gas-phase dissociation MnCpF⁻ → MnCp⁻ + F; ωB97M-V//ωB97X-D3(BJ) (remark: not checked against measurements; a ground state's spin is unsure; the ion may have a lower form); dissociation energy D_0: 4.95 eV
gas-phase dissociation Hf(MeCp)2(OMe)⁻ → Hf(MeCp)2⁻ + OCH3; ωB97M-V//ωB97X-D3(BJ) (remark: not checked against measurements; more diffuse functions might bind the anion more); dissociation energy D_0: 5.04 eV